Computed values

Formula; System; Method; Remark; Result
a 5-layer stack of MoS2 in AbA BaB CbC BcB CbC stacking; sites lettered from the bottom, anions in capitals; optB86b-vdW; "not checked against measurements; this method probably binds layers somewhat too strongly"; interlayer binding energy per van der Waals gap 25.31 meV/Å²
WSSe bilayer sliding from AbA BcB to AbA CaC stacking, lower layer S-W-Se and upper layer Se-W-S from the bottom; at -4% biaxial strain, sites lettered from the bottom, anions in capitals; DFT-LDA; "not checked against measurements; the LDA lacks long-range dispersion"; interlayer BE 11.73 meV/Å²
heterostructure of monolayer HfS2 on polar monolayer CuGaP2Se6; √3×√3 on 1×1 cells, rotated by 30°, the polar layer strained to fit, the polar layer's dipole towards HfS2, which lies on its side with the Cu; optB86b-vdW; "not checked against measurements; the polarity is only the starting one, as the polar layer doesn't keep both; sensitive to the choice of valence shells"; "interlayer BE 22.63 meV/Å²; van der Waals gap (distance between facing atomic planes) 3.090 Å"
a 5-layer stack of InSe in AbbA CaaC BccB CaaC AbbA stacking; sites lettered from the bottom, anions in capitals; optB86b-vdW; "not checked against measurements; sensitive to the choice of valence shells"; interlayer binding energy per van der Waals gap 18.83 meV/Å²
monolayer GaSe on a polar monolayer of α-In2Se3-type In2Te3; 2×2 on √3×√3 cells, rotated by 30°, the polar layer strained to fit, the polar layer's dipole towards GaSe, which lies on its fourfold side; r²SCAN+rVV10; not checked against measurements; "interlayer BE 11.57 meV/Å²; van der Waals gap (distance between facing atomic planes) 3.690 Å; electrostatic potential jump across the slab, top minus bottom vacuum 1.010 V; interfacial electron transfer from the polar layer to the GaSe layer -0.14 ×10¹² cm⁻²"
monolayer MgBr2 on monolayer ZrSe2 (parallel, AbC AbC → AbC BcA sliding); sites lettered from the bottom, anions in capitals, strained to a common lattice; optB86b-vdW; "not checked against measurements; sensitive to the choice of valence shells"; "interlayer binding energy, AbC AbC stacking 18.50 meV/Å²; E_b for sliding from AbC AbC stacking 18.93 meV per unit cell; sliding barrier normalized by interface area, out of AbC AbC stacking 1.525 meV/Å²; barrier to interlayer sliding from the AbC BcA stacking order 6.75 meV per unit cell; theoretical interlayer shear strength, sliding out of AbC AbC stacking 309 MPa"
6L WS2 with AbA-BcB-CaC-AbA-CaC-BcB stacking; sites lettered from the bottom, anions in capitals; rev-vdW-DF2; "not checked against measurements; this method probably binds layers somewhat too strongly"; interlayer binding energy per van der Waals gap 22.58 meV/Å²
4-layer stack of BN in Ab Bc Ca Ac stacking; sites lettered from the bottom, anions in capitals; optB86b-vdW; "not checked against measurements; this method probably binds layers somewhat too strongly"; interlayer binding energy per van der Waals gap 25.25 meV/Å²
monolayer ZrS2 on a polar monolayer of α-In2Se3-type Al2Se3; 1×1 on 1×1 cells, the polar layer strained to fit, the polar layer's dipole towards ZrS2, which lies on its fourfold side; rev-vdW-DF2; "not checked against measurements; rough, as the gap is nearly or fully closed; sensitive to the choice of valence shells"; "interlayer BE 20.49 meV/Å²; van der Waals gap (distance between facing atomic planes) 3.030 Å"
antiparallel MgBr2-on-HfSe2 bilayer along the AbC AcB → AbC BaC sliding path; sites lettered from the bottom, anions in capitals, strained to a common lattice; DFT-LDA; "not checked against measurements; the LDA lacks long-range dispersion"; E_b (AbC AcB stacking) 9.00 meV/Å²
sliding parallel WGe2N4 bilayer, from AbBcBbA BcCaCcB to AbBcBbA CaAbAaC stacking; sites lettered from the bottom, anions in capitals; rev-vdW-DF2; "not checked against measurements; this method probably binds layers somewhat too strongly"; "interlayer BE 21.66 meV/Å²; interlayer slip barrier 14.29 meV per unit cell; interlayer slip barrier per unit interface area 1.818 meV/Å²"
a bilayer of GaSe-type Ga2SeTe (Se-Ga-Ga-Te from the bottom) on ZrSe2 sliding from AbC AbbA to AbC BccB stacking; sites lettered from the bottom, anions in capitals, strained to a common lattice; rev-vdW-DF2; "not checked against measurements; rough, as the gap is nearly or fully closed; sensitive to the choice of valence shells"; "interlayer binding energy (in AbC AbbA stacking) 17.96 meV/Å²; sliding barrier per unit cell out of AbC AbbA stacking 30.53 meV per unit cell; area-normalised sliding barrier out of AbC AbbA stacking 2.371 meV/Å²; sliding energy barrier per cell from AbC BccB stacking 5.83 meV per unit cell; peak interlayer shear stress (out of AbC AbbA stacking) 455 MPa"
SnSSe/ZrSe2 van der Waals bilayer sliding from AbC AbC to AbC BcA stacking, upper SnSSe layer with S facing ZrSe2, Se facing vacuum and Sn in between; sites lettered from the bottom, anions in capitals, strained to a common lattice; r²SCAN+rVV10; not checked against measurements; "interlayer binding energy, AbC AbC stacking 16.97 meV/Å²; E_b for sliding from AbC AbC stacking 26.60 meV per unit cell; sliding barrier normalized by interface area, out of AbC AbC stacking 2.170 meV/Å²; barrier to interlayer sliding from the AbC BcA stacking order 8.21 meV per unit cell; theoretical interlayer shear strength, sliding out of AbC AbC stacking 440 MPa"
monolayer PtSe2 on a polar monolayer of CuBiP2Se6; √3×√3 on 1×1 cells, rotated by 30°, the polar layer strained to fit, the polar layer's dipole away from PtSe2, which lies on its side without the Cu; optB86b-vdW; "not checked against measurements; sensitive to the choice of valence shells"; "interlayer BE 21.95 meV/Å²; van der Waals gap (distance between facing atomic planes) 3.090 Å"
3-layer MoSe2 with AbA CaC AcA stacking; sites lettered from the bottom, anions in capitals; rev-vdW-DF2; "not checked against measurements; sensitive to the choice of valence shells"; interlayer binding energy per van der Waals gap 22.77 meV/Å²
heterostructure of monolayer ZrS2 on polar monolayer CuInP2Se6; √3×√3 on 1×1 cells, rotated by 30°, the polar layer strained to fit, the polar layer's dipole towards ZrS2, which lies on its side with the Cu; optB86b-vdW; "not checked against measurements; rough, as the gap is nearly or fully closed; sensitive to the choice of valence shells"; "interlayer BE 22.67 meV/Å²; van der Waals gap (distance between facing atomic planes) 3.060 Å"